CoPt2Zn(1 1 1) in P4/mmm, #123
functional: RPBE
non-dissociative O2 adsorption energy with the RPBE functional: -0.82 eV